Simulation summary

crystal; symmetry; system; theory; formation energy [eV per atom]; experimental value
Y2SbO5; P-1; -; r2SCAN+rVV10; -3.07; -
monoclinic Sn2GeAs4; C2/m, No. 12; -; r2SCAN+rVV10; -0.04; -
B3P3N8; Cc; no spin; HSE06; -0.72; -
SnSe7; P-3m1; -; r2SCAN+rVV10; -0.04; -
tetragonal GaSe (gallium selenide); I-4, No. 82; -; vdW-DF-cx; -0.42; GaSe (phase not stated): formation enthalpy -161.2 kJ/mol
tetragonal AlPO4; P4/m, No. 83; -; r2SCAN; -2.49; AlPO4 (hexagonal, P3121): formation enthalpy -1733 kJ/mol, or -2.9936 eV/atom (298 K)
monoclinic Ta10Si3Bi6; C2, No. 5; no spin; r2SCAN+rVV10; -0.24; -
In3Ga2Sb5; I4/mmm; -; r2SCAN+rVV10; 0.07; -
monoclinic Ir2VO7 (iridium vanadium oxide); Cc, No. 9; -; r2SCAN+rVV10; -1.45; -
trigonal Au3VO4 (gold vanadium oxide); P-3m1, No. 164; -; r2SCAN; -0.90; -
monoclinic CoFeTe2 (cobalt iron telluride); Pc, No. 7; -; r2SCAN; -0.08; -
Ag2S2O5; C2; -; r2SCAN+rVV10; -0.93; -
cubic Ca3MgSe4 (calcium magnesium selenide); Pm-3m, No. 221; -; r2SCANh; -2.10; -
monoclinic NbAsS5; C2/c, No. 15; -; r2SCAN+rVV10; -0.53; -
cubic KSbO3; Fd-3m, No. 227; -; r2SCAN; -1.76; -
rhombohedral intermetallic Ti5W3In2; R-3m, No. 166; -; r2SCAN; -0.06; -